Calculated properties

Experiment gives TaN (P-62m) a density of 14.1 g/cm³ (hexagonal, directly measured, not X-ray density) and a cohesive energy of 7.8 eV per atom (hexagonal, atomization enthalpy at 298 K, thermochemical cycle). Within r²SCAN, ε-TaN (P-62m, hexagonal) is found to have a mass per unit volume of 14.25 g cm⁻³, an E_hull (compound itself excluded from the hull) of -108 meV atom⁻¹, an E_coh of 7.73 eV/atom and a N(E_F) of 0.08 per eV per atom.
Interstitial H in Sc3TiN4 (Cmmm) was studied in r²SCAN, where its binding energy for single-H insertion equals -1.58 eV, its relaxation volume of one H interstitial equals 5.0 Å³ and its total magnetic moment of the cell with one extra H atom relative to the pristine cell equals 0.00 μ_B.